formula & space group & functional & result \\
\hline
NbFeN & P4/nmm, No. 129 & r²SCAN & V$_{zz}$(N) 1.50 ×10²¹ V/m²; η of the EFG at N 0.00; magnitude of C$_{Q}$(N) 0.742 MHz; highest pure quadrupole resonance frequency of nitrogen 0.557 MHz \\
GaAgCa$_{3}$ & Cmcm, No. 63 & r²SCAN & V$_{zz}$(Ag) 1.88 ×10²¹ V/m²; η of the EFG at Ag 0.17; V$_{zz}$(Ga) -0.47 ×10²¹ V/m²; η of the EFG at Ga 0.24; magnitude of C$_{Q}$(Ga) 1.94 MHz; highest pure quadrupole resonance frequency of gallium 0.981 MHz \\
In$_{2}$Cd$_{2}$PtIrLi$_{2}$ & P$\bar{4}$m2, No. 115 & r²SCAN & V$_{zz}$(Cd) -2.30 ×10²¹ V/m²; η of the EFG at Cd 0.92; V$_{zz}$(In) -4.64 ×10²¹ V/m²; η of the EFG at In 0.89; magnitude of C$_{Q}$(In) 86.6 MHz; highest pure quadrupole resonance frequency of indium 13.5 MHz \\
Co$_{2}$CaN$_{2}$ & I4/mcm, No. 140 & r²SCAN & V$_{zz}$(Ca) 0.50 ×10²¹ V/m²; η of the EFG at Ca 0.00; magnitude of C$_{Q}$(Ca) 0.496 MHz; highest pure quadrupole resonance frequency of calcium 0.106 MHz; V$_{zz}$(Co) -3.29 ×10²¹ V/m²; η of the EFG at Co 0.60 \\
TiPd3Zn2 & P4/mmm & r²SCAN & V$_{zz}$(Ti) 0.36 ×10²¹ V/m²; η of the EFG at Ti 0.00; magnitude of C$_{Q}$(Ti) 2.18 MHz; highest pure quadrupole resonance frequency of titanium 0.467 MHz; V$_{zz}$(Zn) -0.92 ×10²¹ V/m²; η of the EFG at Zn 0.00 \\
AlAgCa$_{2}$ & P4/mmm, No. 123 & r²SCAN & V$_{zz}$(Ca) -0.51 ×10²¹ V/m²; η of the EFG at Ca 0.00; magnitude of C$_{Q}$(Ca) 0.504 MHz; highest pure quadrupole resonance frequency of calcium 0.108 MHz; V$_{zz}$(Ag) -1.18 ×10²¹ V/m²; η of the EFG at Ag 0.00 \\
Ti3V2As3 & P63/mcm & r²SCAN & V$_{zz}$(Ti) -1.74 ×10²¹ V/m²; η of the EFG at Ti 0.13; magnitude of C$_{Q}$(Ti) 10.4 MHz; highest pure quadrupole resonance frequency of titanium 2.22 MHz; V$_{zz}$(V) -2.25 ×10²¹ V/m²; η of the EFG at V 0.00 \\
C$_{10}$H$_{14}$FN$_{5}$O$_{5}$ & P2$_{1}$, No. 4 & r²SCAN+rVV10 & V$_{zz}$(F) 28.4 ×10²¹ V/m²; η of the EFG at F 0.01 \\
InIr$_{2}$Ba$_{2}$ & Immm, No. 71 & r²SCAN & V$_{zz}$(Ba) -18.0 ×10²¹ V/m²; η of the EFG at Ba 0.35; magnitude of C$_{Q}$(Ba) 103 MHz; highest pure quadrupole resonance frequency of barium 52.5 MHz; V$_{zz}$(In) 19.5 ×10²¹ V/m²; η of the EFG at In 0.42 \\
ZnRu$_{4}$Hf$_{3}$ & P4/mmm, No. 123 & r²SCAN & V$_{zz}$(Zn) -0.56 ×10²¹ V/m²; η of the EFG at Zn 0.00; magnitude of C$_{Q}$(Zn) 1.65 MHz; highest pure quadrupole resonance frequency of zinc 0.496 MHz \\
Ga$_{4}$Cu$_{3}$PtLa$_{2}$ & P$\bar{4}$m2, No. 115 & r²SCAN & V$_{zz}$(La) 2.97 ×10²¹ V/m²; η of the EFG at La 0.64; magnitude of C$_{Q}$(La) 14.8 MHz; highest pure quadrupole resonance frequency of lanthanum 3.04 MHz \\
C14H14Cu2I2N4 & C2/c & r²SCAN+rVV10 & V$_{zz}$(I) 31.1 ×10²¹ V/m²; η of the EFG at I 0.42; magnitude of C$_{Q}$(I) 518 MHz; highest pure quadrupole resonance frequency of iodine 150 MHz \\
Nb$_{6}$ZrCl$_{18}$ & R$\bar{3}$, No. 148 & r²SCAN+rVV10 & V$_{zz}$(Zr) -0.59 ×10²¹ V/m²; η of the EFG at Zr 0.00; magnitude of C$_{Q}$(Zr) 2.51 MHz; highest pure quadrupole resonance frequency of zirconium 0.752 MHz; V$_{zz}$(Nb) -1.55 ×10²¹ V/m²; η of the EFG at Nb 0.03 \\
ReTl$_{2}$F$_{6}$ & P$\bar{3}$m1, No. 164 & r²SCAN & V$_{zz}$(Tl) -0.039 ×10²¹ V/m²; η of the EFG at Tl 0.22; V$_{zz}$(Re) 6.03 ×10²¹ V/m²; η of the EFG at Re 0.00; magnitude of C$_{Q}$(Re) 283 MHz; highest pure quadrupole resonance frequency of rhenium 84.9 MHz \\
CuH4P2O6 & P21/c & r²SCAN & V$_{zz}$(Cu) -15.1 ×10²¹ V/m²; η of the EFG at Cu 0.19; magnitude of C$_{Q}$(Cu) 80.1 MHz; highest pure quadrupole resonance frequency of copper 40.3 MHz \\
Sr3Ni4Al2 & C2/m & r²SCAN & V$_{zz}$(Al) 3.49 ×10²¹ V/m²; η of the EFG at Al 0.35; magnitude of C$_{Q}$(Al) 12.4 MHz; highest pure quadrupole resonance frequency of aluminum 3.62 MHz \\